When Y3AsS2 [#164] is calculated with r2SCAN, the minimum Y–S interatomic distance is 2.79 Å and the minimum Y–As interatomic distance is 2.84 Å.
We ran r2SCAN on the Mg-Zr-Zn compound Mg2ZrZn6 [#191] and found that its closest Zn–Zn contact distance is 2.52 Å, its minimum Mg–Zn interatomic distance is 2.94 Å and its minimum Zr–Zn interatomic distance is 2.95 Å.
When C13H10Br2FNO [#2] is calculated with r²SCAN+rVV10, the minimum H–N interatomic distance is 1.05 Å, the minimum C–H interatomic distance is 1.08 Å, the minimum C–O interatomic distance is 1.22 Å, the minimum C–N interatomic distance is 1.34 Å, the minimum C–F interatomic distance is 1.35 Å and the closest C–C contact distance is 1.38 Å.
When the Ru-Rh-Ga compound RuRh5Ga6 [#71] is calculated with r2SCAN, the minimum Ru–Ga interatomic distance is 2.58 Å and the minimum Rh–Ga interatomic distance is 2.59 Å.